First-principles data

At the DFT-r2SCAN level, Be2B2O5 (space group No. 8) shows a volume of 7 Å³/atom. At the DFT-r2SCAN level, Ba2AuSn16 (space group No. 12) shows a density of 5.64 g/cm³, a cohesive energy of 3.35 eV/atom and a states at Fermi level of 0.167 per eV per atom.